Formula & Symmetry & Theory & Result & experimental value \\
\hline
B1 Ga3 Hf5 & P6$_{3}$/mcm, #193 & r2SCAN & real part of the dielectric constant at a wavelength of 633 nm 1.0; Im(ε) at 633 nm 22 & - \\
Hf3 Mg2 Zn2 & Cmmm, #65 & r2SCAN & intensity reflection coefficient at 450 nm 64 %; intensity reflection coefficient at 550 nm 64 %; intensity reflection coefficient at 633 nm 65 %; intensity reflection coefficient at 650 nm 65 % & - \\
Sr2RhIr3As4 & P-4m2 & r2SCAN & maximum ρλ over the transport axes 122 ×10⁻¹⁶ Ω m²; spin polarisation of the current -4 % & - \\
wurtzite AlAs & - & r2SCAN & shear modulus 43.6 GPa; modulus of elasticity 110 GPa; Poisson coefficient 0.26; mass density 3.70 g/cc; bulk modulus under hydrostatic loading 75.8 GPa; universal anisotropy factor A$_{U}$ 0.21 & AlAs (F-43m): shear modulus = 44 GPa, Young's modulus = 116 GPa; AlAs (zincblende, F-43m): Poisson's ratio = 0.26, density = 3.7 g/cm³ (298 K), bulk modulus = 77 GPa \\
La1 Pd2 Sb2 Sr1 & P6$_{3}$/mmc, #194 & r2SCAN+rVV10 & interband ε$_{2}$ at 0.5 eV 23; interband ε$_{2}$ at 0.75 eV 15; interband ε$_{2}$ at 1 eV 8.8; interband ε$_{2}$ at 1.25 eV 13; interband ε$_{2}$ at 1.5 eV 13; interband ε$_{2}$ at 2 eV 13 & - \\
C1 Se1 Ti2 & P6$_{3}$/mmc, #194 & r2SCAN & mean Bader effective charge Q$_{B}$ of Ti 1.61 e; mean Bader effective charge Q$_{B}$ of C -2.06 e; mean Bader effective charge Q$_{B}$ of Se -1.17 e & - \\
Cu3 In2 Pd1 Zr2 & P$\bar{4}$m2, #115 & r2SCAN & real part of the dielectric constant at a wavelength of 633 nm 1.0; Im(ε) at 633 nm 15 & - \\
Mn3 Ru1 Ti2 & P6$_{3}$/mmc, #194 & r2SCAN & main component V$_{zz}$ of the EFG tensor at Ti -0.66 ×10²¹ V/m²; asymmetry parameter η of the Ti EFG tensor 0.16; Ti NQCC (absolute value) 3.92 MHz; highest nuclear quadrupole resonance frequency of titanium 0.839 MHz; main component V$_{zz}$ of the EFG tensor at Mn 2.10 ×10²¹ V/m²; asymmetry parameter η of the Mn EFG tensor 0.81 & - \\
Sm5Ru2O12 & C2/m & r2SCAN & E(VB) − E(VB−1) in the spin channel of the valence-band maximum 0.12 eV & - \\
B2 Eu2 Ge1 O8 & Pbcn, #60 & HSE06 & calculated bandgap 3.14 eV & - \\
Ge2 In1 Tb2 & P4/mbm, #127 & r2SCAN & DOS at E$_{F}$ 0.44 per eV per atom & - \\
S4 Sn2 Sr1 & Pnma, #62 & r2SCAN+rVV10 & elastic stiffness C11 44.2 GPa; elastic stiffness C12 33.1 GPa; elastic stiffness C13 31.5 GPa; elastic stiffness C22 51.5 GPa; elastic stiffness C23 34.4 GPa; elastic stiffness C33 70.9 GPa & - \\
Nb5 Pt4 Zn1 & P4/mmm, #123 & r2SCAN & interband ε$_{2}$ at 0.5 eV 50; interband ε$_{2}$ at 0.75 eV 33; interband ε$_{2}$ at 1 eV 32; interband ε$_{2}$ at 1.25 eV 35; interband ε$_{2}$ at 1.5 eV 38; interband ε$_{2}$ at 2 eV 28 & - \\
Mg1 Si1 & Cmcm, #63 & r2SCAN & interband ε$_{2}$ at 3 eV 32; interband ε$_{2}$ at 5 eV 6.9 & - \\
MgFeSiO4 & Pnma & r2SCAN+U shifted to the HSE06 gap & n(0) 1.74; ion-clamped dielectric constant 3.04; index of refraction at 589 nm 1.76; optical birefringence (λ → ∞) 0.042; birefringence at 589 nm 0.044; Abbe number (ν$_{d}$) 51 & - \\
Ag1 Ga2 Ge1 Sr1 & Imm2, #44 & r2SCAN & Ag 4d orbital occupancy per atom 9.8; centroid of the occupied Ag 4d PDOS (E$_{F}$ = 0) -5.32 eV; Ga 4s orbital occupancy per atom 1.2; centroid of the occupied Ga 4s PDOS (E$_{F}$ = 0) -6.76 eV; Ga 4p orbital occupancy per atom 2.4; centroid of the occupied Ga 4p PDOS (E$_{F}$ = 0) -3.37 eV & - \\